Nb3P2 (Pnma, No. 62) by r2SCAN => formation energy -1.0 eV per atom